rev-vdW-DF2 predicts that Al(CH3CH(CH2)CH3)3 adsorbed on Al/Ni-terminated NiAl(110) precovered with 2.4 Me-amd per nm² (1.64 nm² cell, Me-amd: N,N'-dimethylacetamidinate) (remark: it may split as it lands) has a longest Al-C bond length in the adsorbate of 1.99 angstrom and a r_max(C–C), adsorbate-internal bonds of 1.54 angstrom.